Simulation summary

Cu2Cd2O5 (P2/c)
functional: DFT-r2SCAN
volume: 12.2 Å³ per atom

ZnPd$_2$SiO$_5$ (P222$_1$, No. 17)
functional: DFT-r2SCAN
volume: 12.3 Å³ per atom

Ti$_3$C (R$\bar{3}$, No. 148)
functional: DFT-r2SCAN
volume: 14.5 Å³ per atom

PtSi$_2$O$_6$ (C2, No. 5)
functional: DFT-r2SCAN
volume: 13.5 Å³ per atom

ZnBe$_3$O$_4$ (I$\bar{4}$2m, No. 121)
functional: DFT-r2SCAN
volume: 7.9 Å³ per atom

Fe21Al9O40 (C2)
functional: r²SCAN+U
volume: 10.3 Å³ per atom

Co$_2$GeTe$_5$ (P6$_3$/mmc, No. 194)
functional: r²SCAN+rVV10
volume: 23.6 Å³ per atom

MnWO4(SeO3) (P21/c)
functional: HSE06+D3
volume: 11.8 Å³ per atom

1T-Sc$_2$CCl$_2$ (P$\bar{3}$m1, No. 164)
functional: DFT-r2SCAN
volume: 18.7 Å³ per atom

NiGaAlS$_4$ (P4$_1$22, No. 91)
functional: r²SCAN+rVV10
volume: 17.4 Å³ per atom

Ni$_2$Al$_2$O$_5$ (Pmma, No. 51)
functional: r²SCAN+U
volume: 9.3 Å³ per atom

HfNbSi$_2$ (P2$_1$/m, No. 11)
functional: DFT-r2SCAN
volume: 16.1 Å³ per atom

MgSb$_4$Te$_4$ (R3m, No. 160)
functional: r²SCAN+rVV10
volume: 32.3 Å³ per atom

AuCrF$_3$ (Cm, No. 8)
functional: r²SCAN+U
volume: 14.7 Å³ per atom

Ti3B2 (P4/mbm)
functional: DFT-r2SCAN
volume: 11.8 Å³ per atom

Ir2Au3 (R-3m)
functional: DFT-r2SCAN
volume: 16.2 Å³ per atom

Cd$_4$BeO$_5$ (Cmc2$_1$, No. 36)
functional: DFT-r2SCAN
volume: 13.2 Å³ per atom

Cs$_{12}$Ba$_6$MnMo$_{11}$O$_{48}$ (P1, No. 1)
functional: r²SCAN+U
volume: 19.8 Å³ per atom

Li2IrSe6 (P21/m), no spin
functional: DFT-r2SCAN
volume: 23.7 Å³ per atom

SrCoMoN$_3$ (C2/m, No. 12)
functional: DFT-r2SCAN
volume: 13.8 Å³ per atom

CuHfVO$_5$ (P$\bar{1}$, No. 2)
functional: DFT-r2SCAN
volume: 10.3 Å³ per atom

zirconium trisulphide (P2$_1$/m, No. 11)
functional: r²SCAN+rVV10
volume: 20.9 Å³ per atom

Cu$_2$HfRuS$_5$ (R3m, No. 160)
functional: r²SCAN+rVV10
volume: 17.7 Å³ per atom

Cs$_2$RbAg$_3$Bi$_2$ (R$\bar{3}$m, No. 166)
functional: DFT-r2SCAN
volume: 38.2 Å³ per atom